{"compound": "sapphire (aluminium oxide)", "system": "C–Y complex (C_O–Y_Al), charge 0, spin 1, about C1 symmetry, nucleus: Al with 5 O at 1.85 to 2.03 Å and 1 C at 1.93 Å, 1.93 Å from the atom with the most spin", "method": "HSE", "remark": "the isotropic part lacks core polarization", "principal ²⁷Al hyperfine coupling of smallest magnitude [MHz]": -22.3, "²⁷Al principal hyperfine constant Aii (middle in magnitude) [MHz]": -26.3, "largest-magnitude principal value of the ²⁷Al hyperfine tensor [MHz]": -27.3}
{"compound": "AlN (aluminium nitride)", "system": "substitutional Sr on the Al site (Sr_Al), charge 0, spin 1/2, about Cs symmetry, nucleus: Al with 4 N at 1.87 to 1.90 Å, 4.48 Å from the atom with the most spin, mean of 2 alike", "method": "HSE", "remark": "the isotropic part lacks core polarization", "principal ²⁷Al hyperfine coupling of smallest magnitude [MHz]": 2.32, "²⁷Al principal hyperfine constant Aii (middle in magnitude) [MHz]": 2.35, "largest-magnitude principal value of the ²⁷Al hyperfine tensor [MHz]": 7.33}